At the PET-OMAD-S (machine-learned potential) level, Ga2Tl2SeTe3 in Cmmm shows an average volume per atom of 28.5 Å³ per atom.